Calculated properties

| crystal | space group | functional | remark | result |
|---|---|---|---|---|
| Cs2KNiF6 | Fm-3m | r²SCAN | the magnetic order is undecided | maximum magnetic moment on an individual atom 0.83 μB; spontaneous magnetization 0.07 T; lowest energy among non-FM spin configurations, referenced to FM 0.0 meV per magnetic atom |
| MgCoB2O5 | P-1 | r2SCAN+U | - | maximum magnetic moment on an individual atom 2.58 μB; spontaneous magnetization 0.00 T; lowest energy among non-FM spin configurations, referenced to FM -1 meV per magnetic atom |
| FeCo2RhIr4 | #139 | r²SCAN | - | maximum magnetic moment on an individual atom 3.23 μB; spontaneous magnetization 0.00 T; unsigned degree of spin polarisation at E_F 0.0 %; lowest energy among non-FM spin configurations, referenced to FM -100 meV per magnetic atom |
| Li3NiCo4O8 | #166 | r²SCAN | the magnetic order is undecided | maximum magnetic moment on an individual atom 2.51 μB; spontaneous magnetization 0.00 T |